1. reaction TiCpNCl2* → TiCpCl2* + N* on N/Ti-terminated TiN(100): rev-vdW-DF2 (remark: this method missed its lab check; DFT didn't follow the whole path) activation barrier from the adsorbed reactant 1.89 eV
2. a-InGaZnO₄ obtained at a quenching rate of 270 K ps⁻¹, Zn atom (bonded to 4 O; 3.15 Å from the defect) at interstitial H (charge +1; as a hydroxyl; nearest metals In at 2.7 Å, Zn at 2.8 Å, In at 2.8 Å, In at 3.1 Å and In at 3.1 Å): LAK on r2SCAN geometries (remark: such values missed their lab check; a learned potential made the glass; includes a lasting rearrangement of the glass) quadrupole coupling C_Q of ⁶⁷Zn 16.9 MHz
3. interstitial oxygen in amorphous indium gallium zinc oxide (In:Ga:Zn = 2:1:2), site with a peroxide local minimum at q = 0, O–cation distances 1.94 Å (Zn) and 1.95 Å (Zn) at one end, 1.90 Å (Ga) and 2.10 Å (Zn) at the other: HSE06 (relaxed in HSE06) (remark: a learned potential made the glass; not checked against measurements, and a related check on crystals missed; one site in one model) transition level below conduction band (0/-1) 0.10 eV, transition level below conduction band (-1/-2) 1.25 eV, transition level above valence band (0/-2) 1.62 eV, transition level above valence band (0/-1) 2.20 eV, transition level above valence band (-1/-2) 1.05 eV
4. SiH₃ adsorbed on the silicon-terminated (112) face of tetragonal MoSi₂ already carrying 16.9 silicon adatoms per square nanometer, lateral cell area: 1.24 nm²: rev-vdW-DF2 (remark: the surface itself rearranges; the layer rearranges into a lower form than its reference; the layer has a lower arrangement that the search missed) net Bader charge on the adsorbate 0.04 e, work function change on adsorption -0.14 eV, highest harmonic wavenumber of the adsorbate 2149 cm-1
5. AlH(CH₃)₂* + RhCl(PF₃)₂* → AlH(CH₃)₂Cl* + Rh(PF₃)₂* step on the (110) surface of RhAl with mixed Al/Rh termination: optB88-vdW//rev-vdW-DF2 (remark: this method puts whole depositions too far uphill; a bond is so stretched that an adsorbate may be little more than its pieces) reaction energy (each species adsorbed separately) -0.86 eV
6. the reaction SiF2I2* → SiF2I* + I* on Si-terminated PtSi(011) (axes b < a < c): optB88-vdW//rev-vdW-DF2 (remark: not checked against measurements) reaction energy (each species adsorbed separately) -1.47 eV
7. the gas-phase ion-pair formation e⁻ + SnH(OH)2 → Sn(OH)2⁺ + H⁻ + e⁻: ωB97M-V//ωB97X-D3(BJ) (remark: not checked against measurements) thermochemical threshold energy at 0 K 9.62 eV
8. hydroxylated monoclinic HfO2(-111), with 2.3 terminal OH and 2.3 bridging OH per nm², N atom (in C6H18N3Zr; bonded to 2 C and Zr, and to Hf of the surface; one of 2 alike) of reacted Zr(NMe2)4 (split into C6H18N3Zr (on Hf and O) and C2H7N (with H from the slab, with no bond to the surface)), coverage 0.76 per nm²: r2SCAN ΔSCF on r2SCAN+rVV10 geometries (remark: its lab check passed, but had no case like this; other products may be lower) core-level N 1s binding energy (from the vacuum level of the adsorbate-free surface, calibrated to one measured line) 403.02 eV
9. bare (100)-oriented silicon surface with asymmetric dimers in a primitive (2×2) pattern, N atom (in C9H17HfN2; bonded to 2 C and Hf) of the adsorbed product of the step HfCp(NMe2)3 → Hf(C5H5)(NMe2)2* + NMe2*, adsorbed at an areal density of 0.85/nm²: HSE06 ΔSCF on r2SCAN+rVV10 geometries (remark: its lab check passed, but had no case like this; the product may have lower forms) core-level N 1s binding energy (from the vacuum level of the adsorbate-free surface, calibrated to one measured line) 403.51 eV
10. gaseous WO2(NMe2)2⁻, doublet, anion of: bis(dimethylamido)dioxotungsten: ωB97X-D3(BJ) Hirshfeld charge on the W atom 0.59 e, Hirshfeld charge on each O atom -0.50 e, Hirshfeld charge on each dimethylamido ligand -0.30 e, Hirshfeld spin population on the W atom 0.76, Hirshfeld spin population on each O atom 0.03, Hirshfeld spin population on each dimethylamido ligand 0.09
11. a-Al₂O₃/a-InGaZn₄O₇ stack, O atom (bonded to 3 Al at 1.79 to 1.87 Å; 2.1 Å from the defect's centre; 2.0 Å into the amorphous Al2O3 from the interface) at an O vacancy with added 2 H (charge +2; 1.2 Å into the amorphous Al2O3 from the interface) in a stack: HSE06 ΔSCF (remark: atoms' shifts narrowly missed their lab check; one small model of the interface; includes a wider rearrangement of the stack) core-level O 1s binding-energy shift (relative to the same atom without the defect) 1.50 eV
12. amorphous In-Zn oxide (In:Zn = 1:3), In atom (neighbours O at 2.16, 2.18, 2.18, 2.20, 2.23 and 2.34 Å; nearest metal Zn at 3.03 Å), defect-free, quenched sample 4: HSE06 ΔSCF on r2SCAN geometries (remark: not checked against measurements; a learned potential made the glass) core-level In 3d binding-energy shift (relative to its element's mean in the defect-free film) -0.04 eV
13. H atom loss from gaseous GeH(GeH₃) to form Ge(GeH₃): ωB97M-V//ωB97X-D3(BJ) (remark: not checked against measurements) bond dissociation energy at 0 K 2.87 eV
14. Co at the Cu(111)/TiN(111) coincidence interface with Ti-terminated TiN, A = 0.66 nm² per solute, coincidence lattice of 4:3 surface meshes, azimuthal rotation 30°, TiN strained by -2.4% and -2.4%: r2SCAN (remark: not checked against measurements; an idealized interface, with no sites tried inside the TiN; the conductor would break within itself first) free-surface segregation energy from a substitutional site in bulk Cu (negative if bound) (solute on the Cu fracture surface) 0.01 eV
15. bare Mo(110), reaction MoCl5 → MoCl5* (between the inhibitors) at a full inhibitor layer of 1-octanethiol (bound by OctSH → C8H17S* + ½ H2; 5.9 per nm²), less one molecule per cell,, 1.54 nm² cell: r2SCAN+rVV10 (remark: not checked against measurements; the inhibitors move aside, over an unknown barrier; the reference layer relaxed to a lower form) reaction energy (from the separated reactants to the adsorbed products) -4.29 eV
16. the gas-phase reaction GaH2(OH) → GaH + H2O: transition-state theory on CCSD(T)//PBE0-D3(BJ) (remark: not checked against measurements) log10 of the high-pressure rate constant in s⁻¹ (200 °C) -13.4, log10 of the high-pressure rate constant in s⁻¹ (300 °C) -8.6, log10 of the high-pressure rate constant in s⁻¹ (400 °C) -5.3